Calculated properties

## reaction Ru(acac)2(CO)2(g) + 25/2 O2(g) → Ru(s) + 12 CO2(g) + 7 H2O(g), acac: acetylacetonate
RPBE//rev-vdW-DF2 results
remark: this method missed its lab check, putting depositions too far uphill
reaction energy without zero-point or thermal corrections: -51.25 eV
thermodynamic driving force as ΔG of reaction at 200 °C, each gas at 1 bar: -54.42 eV
thermodynamic driving force as ΔG of reaction at 300 °C, each gas at 1 bar: -55.11 eV
thermodynamic driving force as ΔG of reaction at 400 °C, each gas at 1 bar: -55.80 eV

## the reaction Mo(acac)3(g) + 9/2 CH3CH2OH(g) → Mo(s) + 21/2 CH3CHO(g) + 3/2 C2H4(g), acac: acetylacetonate
RPBE//rev-vdW-DF2 results
remark: this method missed its lab check, putting depositions too far uphill
reaction energy without zero-point or thermal corrections: 5.03 eV
thermodynamic driving force as ΔG of reaction at 200 °C, each gas at 1 bar: -1.41 eV
thermodynamic driving force as ΔG of reaction at 300 °C, each gas at 1 bar: -2.56 eV
thermodynamic driving force as ΔG of reaction at 400 °C, each gas at 1 bar: -3.70 eV